Computed values

formula & symmetry & case & theory & largest shift of a host atom [Å] \\
\hline
monoclinic ordered HfSe$_{1.5}$Te$_{0.5}$ & No. 10 & neutral Li interstitial, 24-atom cell & r2SCAN+D3(BJ) & 0.125 \\
tetragonal PtPd$_{8}$ & No. 139 & neutral O interstitial, 27-atom cell & r²SCAN & 0.216 \\
monoclinic CaAgF$_{4}$ & No. 15 & neutral F self-interstitial, 24-atom cell & r²SCAN & 0.989 \\
orthorhombic HfTi$_{2}$AlN & No. 63 & neutral B interstitial, 30-atom cell & r²SCAN & 0.129 \\
trigonal Mg$_{3}$Y$_{3}$AuAgCu & No. 143 & neutral Ag self-interstitial, 27-atom cell & r²SCAN & 0.541 \\
trigonal SnGe$_{14}$C & No. 156 & neutral C self-interstitial, 48-atom cell & r²SCAN & 0.934 \\
SrCu3O4 & Cmmm & neutral Cu interstitial, 32-atom cell & r²SCAN & 0.397 \\
Hf2MoN3 & P-6m2 & neutral N interstitial, 48-atom cell & r²SCAN & 0.634 \\
rhombohedral Sc$_{8}$C$_{3}$Se$_{4}$O & No. 166 & neutral H interstitial, 32-atom cell & r²SCAN & 0.103 \\
trigonal ZrPd$_{2}$P$_{2}$ & No. 164 & neutral C interstitial, 30-atom cell & r²SCAN & 0.283 \\
orthorhombic SrIrIn$_{6}$ & No. 51 & neutral antisite Sr on the In sublattice (site 1 of 5), 32-atom cell & r²SCAN & 0.250 \\
trigonal TlMnAsI$_{6}$ & No. 149 & neutral As self-interstitial, 27-atom cell & r²SCAN & 1.706 \\
monoclinic Hf$_{6}$ZrC$_{3}$N$_{4}$ & No. 12 & neutral C self-interstitial, 42-atom cell & r²SCAN & 0.615 \\
orthorhombic La$_{2}$NTe & No. 66 & neutral N self-interstitial, 32-atom cell & r²SCAN & 0.268 \\
monoclinic CsVP$_{2}$S$_{7}$ & No. 5 & neutral S vacancy (site 4 of 4), 33-atom cell & HSE06 & 0.420 \\
tetragonal HfVAl$_{2}$ & No. 123 & neutral C interstitial, 32-atom cell & r²SCAN & 0.168 \\
tetragonal ordered Ga$_{0.25}$Al$_{0.75}$As$_{0.5}$Sb$_{0.5}$ & No. 115 & neutral Ga self-interstitial, 32-atom cell & r²SCAN & 0.158 \\
orthorhombic IrCuB & No. 43 & neutral Cu self-interstitial, 24-atom cell & PBEsol & 0.359 \\
orthorhombic Ta$_{3}$GeN & No. 63 & neutral Ta vacancy (17-fold site), 30-atom cell & r²SCAN & 0.177 \\
monoclinic K$_{2}$ZnTe$_{2}$ & No. 15 & neutral K self-interstitial, 30-atom cell & r²SCAN & 0.472 \\
hexagonal ordered Hf$_{2}$Se$_{0.5}$S$_{0.5}$ & No. 187 & neutral O interstitial, 24-atom cell & r²SCAN & 0.083 \\
trigonal Hf$_{3}$S$_{5}$Te & No. 157 & neutral F interstitial, 27-atom cell & r2SCAN+D3(BJ) & 0.601 \\
tetragonal ordered In$_{0.2}$Ga$_{0.8}$P$_{0.6}$As$_{0.4}$ & No. 119 & neutral P self-interstitial, 30-atom cell & r²SCAN & 0.843 \\
tetragonal Sr$_{2}$H$_{2}$BrI & No. 99 & neutral Br self-interstitial, 24-atom cell & r²SCAN & 3.087 \\